BaAuGe [P-6m2], (11-20) surface, 6.7 Å film / r2SCAN meta-GGA / DOS near E$_F$ (about ±0.2 eV) 0.758 states/eV per atom
Fe1 Zr1 [Pm$\bar{3}$m], neutral interstitial hydrogen ($\mathrm{H_{i}}$), 32-atom cell / DFT (PBEsol) (remark: doubtful) / net μ$_{spin}$ per cell 0.469 μ_B
Nb3CrAl2C2 [P3m1], Sn substituting for Al (15-fold site), 1 in 8 / r2SCAN meta-GGA / energy of substitution 0.51 eV
In1 Nb1 O3, 2D sheet / MS0 / IP 5.73 eV
B3 V1 [C2/m] / BLYP (remark: doubtful: it includes the strain energy of another functional's geometry) / E$_{form}$ -0.41 eV atom⁻¹
Cr3 Hf2 Ir1 [P6$_3$/mmc], neutral hafnium vacancy ($\mathrm{V_{Hf}}$), 36-atom cell, from the pure elements / DFT (PBEsol) / E$_f$ 4.39 eV
Ru5 Ta2 V1 [Pbam], (100) surface, 10.7 Å film / DFT (PBEsol) / work function φ 4.19 eV
Bi2 Mg1 Te4 [R$\bar{3}$m], 2D sheet, 2 layers / HSE06+D3 / electron affinity (EA) 3.92 eV
Te3 Ti1 Zr1 [P2$_1$/m] / DFT (PBEsol) / V/N 25.3 A^3/atom
TiMo3S7Se [Pm], Cl substituting for S (site 6 of 7), 1 in 28 / HSE06+D3(BJ) (remark: doubtful: it includes the strain energy of another functional's geometry) / energy of substitution -0.81 eV
Al5 Ge1 Ru4 [Cmmm] / PET-OMat-S (machine-learned potential) / bulk modulus B 177 GPa
Ag1 Cu4 Ni1 [P$\bar{3}$m1], (10$\bar{1}$0) surface, 4.5 Å film / HSE06 hybrid DFT / DOS near E$_F$ (about ±0.2 eV) 0.229 states/eV per atom / spin polarization P close to the Fermi level -6.91 % / maximum spin magnetic moment on a single atom 0.964 μ_B
I1 K1 O6 Pt1 [P312], nitrogen-for-oxygen substitution ($\mathrm{N_{O}}$), 1 in 18 / r2SCAN meta-GGA / net μ$_{spin}$ per cell 1 μ_B / maximum spin magnetic moment on a single atom 0.644 μ_B
Pt1 Rh3 [P6$_3$/mmc], (0001) surface, 4.4 Å film / PET-OMat-S (machine-learned potential) / E$_{surf}$ 1.78 J m-2
Ba3GeO [Pm-3m] / r2SCAN meta-GGA / bulk modulus B 42 GPa
1T'-TaTe2 [C2/m], Sn substituting for Te (site 1 of 3), 2.78% Sn / rVV10 / DOS near E$_F$ (about ±0.4 eV) 0.457 states/eV per atom
Ag1 Co4 Se8 [F$\bar{4}$3m] / DFT-LDA / DOS near E$_F$ (about ±0.4 eV) 0.653 states/eV per atom
Rh2 Sn1 Y1 [P6$_3$/mmc], (10$\bar{1}$0) surface, 3.8 Å film / PET-OMAD-S (machine-learned potential) / E$_{surf}$ 1.74 J m-2
Zn12SbAs7O24 [P1] / DFT (PBEsol) / computed VBM–CBM gap 3.55 eV
NiAs-type titanium monoselenide, (11$\bar{2}$0) surface, 5.0 Å film / DFT (PBEsol) / DOS near E$_F$ (about ±0.2 eV) 0.963 states/eV per atom
In2GaP2Sb [I-4m2] / DFT (PBEsol) (remark: without LO-TO splitting) / ω$_{max}$(Γ) 309 1/cm
I2 S2 Zr1 [P$\bar{1}$], 2D sheet, 2 layers / DFT-LDA / IP 6.10 eV
Ag1 In12 Mg3 [P4/mmm], gallium-for-indium substitution ($\mathrm{Ga_{In}}$) (site 2 of 5), 8.33% Ga / HISS / DOS near E$_F$ (about ±0.4 eV) 0.323 states/eV per atom
Al4 Co6 Cu1 Ni1 [I4/mmm] / PET-OMat-S (machine-learned potential) / G$_{Hill}$ 87.82 GPa / E$_{VRH}$ 225.2 GPa / highest Γ-point phonon frequency of the simulation cell 374.5 1/cm / polycrystalline Poisson's ratio ν (Hill average) 0.282 / aggregate compressional wave velocity V$_P$ 6.404 km s⁻¹ / shear sound speed (polycrystalline) 3.527 km s⁻¹
O9 Pb3 Ti1 Zr2 [P3m1], neutral antisite titanium on the lead sublattice ($\mathrm{Ti_{Pb}}$) (site 2 of 3), 30-atom cell / r2SCAN meta-GGA (remark: doubtful) / maximum spin magnetic moment on a single atom 1.051 μ_B
Cu2 La1 O2 S1 Sb1 Se1 [Imm2] / DFT (PBEsol) / V/N 16.2 A^3/atom
CaRu2BSnSi [P4mm] / BEEF-vdW / computed VBM–CBM gap 0.00 eV
Cd1 Cs1 K1 Pb1 [Ama2], barium-for-potassium substitution ($\mathrm{Ba_{K}}$), 25% Ba / r2SCAN meta-GGA (remark: doubtful) / net μ$_{spin}$ per cell 0.410 μ_B / maximum spin magnetic moment on a single atom 0.034 μ_B
Co1 Ni2 Si5 V1 [Imm2], (100) surface, 7.6 Å film / r2SCAN meta-GGA / E$_{surf}$ 1.79 J m-2
Al5 Fe4 Ni1 [P4/mmm], (110) surface, 4.0 Å film / HSE06 hybrid DFT / computed VBM–CBM gap 0.00 eV
Mo5 Ti2 [R$\bar{3}$m], vanadium-for-molybdenum substitution (site 2 of 3), 1 in 20 / HSE06 hybrid DFT (remark: doubtful: it includes the strain energy of another functional's geometry) / energy of substitution 0.20 eV
CdHg2Zn2S5 [Cm] / HSE06 hybrid DFT / V/N 23.3 A^3/atom